| compound | space group | case | method | result |
|---|---|---|---|---|
| AlB2-type ScB2 | - | - | r2SCAN+D3(BJ)-ATM | density of states within about 0.4 eV of the Fermi level 0.271 states/eV per atom; Drude plasma energy (mean over directions) 5.597 eV; Drude plasma energy (in the basal plane) 5.729 eV; Drude plasma energy (along c) 5.324 eV; resistivity times mean free path, ρλ (mean over directions) 10.55 10⁻¹⁶ Ω m²; resistivity times mean free path, ρλ (in the basal plane) 9.911 10⁻¹⁶ Ω m² |
| tetragonal NiPtCu8 | P4/m | - | BEEF-vdW | density of states within about 0.4 eV of the Fermi level 0.472 states/eV per atom; energy of mixing from PtCu4 and NiCu4 in the I4/m structure 3.466 meV/atom |
| Ba2CoO3 | Immm | - | DFT-r2SCAN | density of states within about 0.4 eV of the Fermi level 0.291 states/eV per atom; spin polarisation near the Fermi level -64.02 %; highest zone-centre vibration of the computed cell 492.9 cm⁻¹; largest spin moment on one atom 1.418 μB |
| orthorhombic AuPdSn | Imm2 | - | DFT-r2SCAN | density of states within about 0.4 eV of the Fermi level 0.370 states/eV per atom; Drude plasma energy (mean over directions) 6.591 eV; resistivity times mean free path, ρλ (mean over directions) 10.69 10⁻¹⁶ Ω m² |
| Ir2RhTe3S6 | C2/m | - | SCAN+rVV10 | density of states within about 0.4 eV of the Fermi level 0.266 states/eV per atom |
| orthorhombic Sc2Co3PtAg2 | Fmmm | - | r2SCAN+rVV10 | density of states within about 0.4 eV of the Fermi level 0.507 states/eV per atom; spin polarisation near the Fermi level -54.42 %; largest spin moment on one atom 1.498 μB |
| cubic MgZnIn | F-43m | - | DFT-PBEsol | density of states within about 0.4 eV of the Fermi level 0.346 states/eV per atom |
| monoclinic ordered Ba0.25Ca0.75ZnGe | C2/m | -2.4% uniaxial deformation along [001], cell otherwise fixed | DFT-HSE06 | density of states within about 0.4 eV of the Fermi level 0.138 states/eV per atom; energy relative to the unstrained cell 6.087 meV/atom; uniaxial stress, positive in tension -3.506 GPa |